Calculated properties

Hf3ZrS8 (R-3m), interstitial H | r2SCAN+rVV10 with HSE06 band edges | (1+/0) CTL above the VBM: 1.68 eV | (1+/0) CTL below the CBM: 0.02 eV | (0/1-) CTL above the VBM: 1.68 eV | (0/1-) CTL below the CBM: 0.02 eV